Si-site B at the junction of amorphous Ti0.33(Si,Ge)0.67 with Si0.5Ge0.5 (sample no. 4, layer 4, site no. 1, local environment: 1 Ge, 3 Si) by PET-MAD (a learned potential, unrelaxed) => E_seg relative to the bulk -0.0703 eV
Ge migration along O-Pb-O with Pb substituting for Si⁴⁺ at a rough Si(001)/SiO2 interface (around site 32, Si-O-Si angles 163° and 128°) by PET-MAD (a learned potential) => ΔEf referenced to the same atom in the Si crystal -2.37 eV, energy difference for the hop (final minus initial) 1.00 eV
Ga substituting for Ge in the amorphous layer at the Ti0.33(Si,Ge)0.67/Si0.5Ge0.5 interface (site 6, coordinated by 3 Ti, 1 Ge and 2 Si, sample 3) by a tunnelling model on r²SCAN (VASP, relaxed) => decimal logarithm of the specific contact resistivity in ohm cm² -8.95
N hopping along CH2(for O)-Si⁴⁺-CH2(for O) at a Si(110)/SiO2 interface, model A (around 30: Si-O-Si 143° and 138°) at -1.2% strain by PET-MAD (a learned potential) => energy difference for the hop (final minus initial) 0.360 eV, hopping barrier 3.93 eV
a (20-21) grain boundary in Ru by r²SCAN (our DFT code, relaxing) => grain boundary excess energy 1.02 J m-2, GB excess volume 0.111 angstrom, RA 0.4733 fΩ m²
oxygen adlayer on a Be(0001) slab strained by -1.5% by the mean of r²SCAN and BEEF-vdW (remark: the structure didn't stay intact) => O adatom adsorption energy (1/4 ML) -3.83 eV, differential Ead of O (θ from 1/4 to 1/2 ML) -3.45 eV, incremental adsorption energy of O from 1/2 to 1 ML coverage -0.792 eV, ΔWF at 1/4 ML coverage 0.36 eV, surface–subsurface layer swap energy with adsorbed O 0.00 eV atom⁻¹
a Σ3 twist (110) grain boundary in Mo with O in hole 2 by PET-MAD (a learned potential) => segregation energy per defect -1.91 eV, grain boundary excess energy -0.798 J m-2, GB excess volume 0.291 angstrom
Se in a void on the film side of the a-Ti0.50Si0.50/Si interface (wide sample 1, site 1, coordinated by 4 Ti and 6 Si) by PET-MAD (a learned potential, unrelaxed) => E_seg relative to the bulk 4.18 eV